First-principles data

bare C54-TiSi2(001), Cl atom (in Cl4Ta; bonded to Ta, and to Ti of the surface; Cl-Ta 2.53 Å, Cl-surface Ti 2.90 Å) of reacted TaCl5 (split into Cl4Ta (on Si and Ti) and Cl (on Ti)), coverage 0.64 per nm²; PBEsol ΔSCF on r²SCAN+rVV10 geometries (remark: not checked against measurements; the thin slab distorts; the surface is metastable, as it has a lower form; other products may be lower); ΔEB(Cl 2p3/2) + Φ(adsorbate-free surface), relative to the average over 5 Cl bonded to Ta in gaseous TaCl5: -3.24 eV
InN (P63mc) with Ge on 1.39% of the In sites (4.5×10²⁰ cm⁻³), periodic array of neutral dopants, at the undoped r2SCAN lattice, no spin-orbit coupling; DFT (r2SCAN) (remark: not checked against measurements); doping-induced valence band edge shift (aligned at the host cores): -0.022 eV; unfolded spectral weight of the valence band maximum: 98 %; VBM weight on Ge: 0.1 %
molybdenum disilicide, (3 3 -2) free surface, C11b structure, stepped surface near (110), unreconstructed, energetically favoured step termination (PBEsol, midpoint chemical potentials), edge atom of lowest coordination Si (5 neighbours), 1 more Si atom per period than stoichiometric; RPBE on rescaled PBEsol geometries (remark: not checked against measurements); surface energy σ (chemical potentials midway between the pure elements' limits): 2.0 J/m2
BaO:Mg (rock salt, 1 Mg_Ba in 16 f.u.), R3m phase, no external stress, a ≤ b ≤ c in pseudocubic notation; DFT (LDA) (remark: not checked against measurements); a: 5.408 Å; cell parameter along the b axis: 5.408 Å; c: 5.408 Å; volume per formula unit: 39.53 Å3; max. cell-angle deviation from 90°: 0.2 degrees
clean NiAl(110) surface, ordered monolayer of the amine C18H39N (R-NH2 → RNH2*, R = octadecyl), coverage 3.46 molecules nm⁻², 2 per surface cell; r²SCAN+rVV10 on rev-vdW-DF2 geometries (remark: this kind of calculation missed its lab check; such changes were mostly too negative); work function difference (coated minus uncoated): -2.59 eV
the gas-phase reaction HfCl4 + B(OH)(OSiH3)2 → Hf(OB(OSiH3)2)Cl3 + HCl, second reactant: a molecular model of boron's hydroxyl; surface modeled: silica; PBE0-D3(BJ)//ωB97X-D3(BJ) (remark: not checked against measurements; the new group bends back onto the metal, which a surface may not allow); enthalpy change of the reaction at 298 K: 4.7 kJ mol⁻¹
O vacancy near the Al2O3/In-terminated InP(001) interface, 5.8 Å into the amorphous Al2O3 from interface 2, the lower cation-terminated (001) face of InP against Al2O3, at a site bonded to 3 Al; hybrid DFT (HSE06) (remark: one site in one model; a nearby site is lower; a lower state of another sort isn't counted; not converged with the cell's size; a lower structure may be missing; this method missed its lab check); effective U for charge state +1: 0.07 eV
4H-silicon carbide, palladium-for-silicon substitution, 4H polytype, charge 0, spin 1, on the hexagonal site of Si, about Cs symmetry, nucleus: C with 4 Si at 1.87 to 1.89 Å, 4.79 Å from the atom with the most spin; DD-PBE0 on HSE06 geometries (remark: the ground state is unsure); carbon-13 contact hyperfine coupling: 5.97 MHz; ¹³C anisotropic hyperfine parameter b (A∥ = a + 2b): 1.26 MHz; ∫(ρ↑ − ρ↓) dV over the atom's Voronoi cell: 0.023 electrons
amorphous In-Ga-Zn oxide (In:Ga:Zn = 3:1:1), O atom (bonded to 1 In, 1 Ga and 1 Zn at 1.86 to 2.19 Å), defect-free, quenched sample 8; HSE06 on r²SCAN geometries (remark: such values missed their lab check; a learned potential made the glass); oxygen-17 quadrupolar coupling C_Q: 5.11 MHz
Si(100)-(2×1), with one Br on each dimer atom, one impact of a neutral 50 eV Ar atom, incident at 55° from the normal, on a line that passes 1.80 Å from Br 2.1 Å above the top and 1.84 Å from Br 2.1 Å above the top, slab at 0 K, depths below the host's highest atom, negative above it; r²SCAN molecular dynamics (remark: one trajectory, not a mean); projectile depth after 26 fs: -3.45 Å; projectile depth after 30.4 fs: -3.10 Å; projectile depth after 77.1 fs: -0.14 Å; projectile depth after 104.2 fs: 1.27 Å; projectile depth after 133.9 fs: 0.58 Å; projectile depth after 224.8 fs: -2.80 Å
niobium disilicide (space group P6_222, #180), C40-type structure, fully relaxed shear deformation in the (11-20)[0001] system; DFT (PBEsol) (remark: past the first instability in r2SCAN); true shear stress at a shear strain of 21%: 22.4 GPa; true shear stress at a shear strain of 21.9%: 21.6 GPa; true shear stress at a shear strain of 22.8%: 11.4 GPa; true shear stress at a shear strain of 24.5%: 8.66 GPa
perovskite BaTiO3:Na,F (1 Na_Ba + 1 F_O per 8 f.u.), stress-free P1 cell, most stable ordering found, pseudocubic frame with a ≤ b ≤ c; PBEsol on r²SCAN+rVV10 geometries (remark: this method missed its lab check; functionals give different space groups); optical dielectric constant along the a axis: 6.12; b-axis optical permittivity: 5.76; c-axis electronic dielectric constant: 5.41